DFT results

At the DFT (PBEsol) level, AgCuAl2 (space group P4mm) (uniaxial strain ∥ [100]: +3%, transverse dimensions constant) shows a calculated band gap of 0.00 eV.
At the DFT (PBEsol) level, InAlSb2 (space group P-4m2) (uniaxial strain ∥ [001]: +2.4%, transverse dimensions constant) shows a calculated band gap of 0.36 eV.
At the DFT (r2SCAN) level, hexagonal FeTe (space group P6_3/mmc) (ε_[0001] = +1%, uniaxial) shows a near-Fermi-level density of states (DOS, window half-width ≈ 0.2 eV) of 0.834 states/eV per atom, a Fermi velocity averaged over the Fermi surface of 3.372 10⁵ m/s, a spin polarisation in the vicinity of the Fermi level of -38.43 % and a maximum local spin moment of 2.220 μB. Experimentally, unstrained FeTe (P4/nmm) has an ordered moment of 2.3 μB (for Fe, approximate).
According to DFT (r2SCAN), BaSi2 (space group P6/mmm) has a formation energy per atom of -0.38 eV per atom. Experimentally, BaSi2 (Pnma) has a formation enthalpy of -36.6 kcal/mol (298 K).
At the GW (G0W0 from PBE) level, 1T-SnSe2 (shear strain of +3.6% between the [1-100] and [0001] directions) shows a calculated band gap of 1.12 eV. When unstrained SnSe2 (CdI2 type, P-3m1) is measured, the band gap is 1.03 eV (single crystal, 77 K, indirect, forbidden transitions, phonon energy ignored, optical absorption edge).
At the DFT (PBE) level, BAlN2 (space group Cm) shows an average electron effective mass of 0.73 m_e.
At the DFT (PBE) level, Ti3HfCN3 (space group Amm2) (+2.25% biaxial strain in the (100) plane, other dimensions held) shows a near-Fermi-level density of states (DOS, window half-width ≈ 0.2 eV) of 0.395 states/eV per atom, a strain energy of 19.05 meV/atom and a direction-averaged in-plane stress σ_ip (positive for tension) of 12.66 GPa.
At the optB88-vdW level, TaNiGeSi (space group Pm) shows a near-Fermi-level density of states (DOS, window half-width ≈ 0.2 eV) of 0.426 states/eV per atom.
According to SevenNet-0 (machine-learned potential), TiMoCN (space group R3m) has a G_H of 58.33 GPa, a VRH-averaged elastic modulus E of 162.8 GPa, an elastic stiffness c11 of 346.4 GPa, an elastic stiffness c12 of 251.6 GPa, an elastic stiffness c13 of 211.7 GPa and an elastic stiffness c33 of 311.0 GPa.
According to GW (G0W0 from PBE), TeMoO6 (space group P4mm) has a calculated band gap of 1.68 eV.
According to PET-MAD-S 1.6 (machine-learned potential), La2Ag3Pd3Al4 (space group Amm2) has a volume of 19.1 Å^3/atom.
At the DFT (r2SCAN) level, TiV2 (space group Fd-3m) (-1.5% uniaxial strain along [111]) shows a volume of 14.9 Å^3/atom.
At the DFT (PBEsol) level, Pb2ZrTiO6 (space group Pmm2) (+3.6% biaxial strain in the (001) plane) shows a calculated lowest direct band-gap energy E_dir of 2.195 eV.
According to SevenNet-0 (machine-learned potential), MgTi2S2Se2 (space group C2/m) has a volume of 19.3 Å^3/atom.
At the DFT (r2SCAN) level, PdCd3 (space group Pm-3m) shows a volume of 18.5 Å^3/atom.
According to r2SCAN+rVV10, rhombohedral Bi2Se3 ((0001) in-plane biaxial strain of +1%) has a calculated lowest direct band-gap energy E_dir of 0.330 eV. Experimentally, unstrained Bi2Se3 (rhombohedral, R-3m) has a band gap of 0.3 eV (single crystal).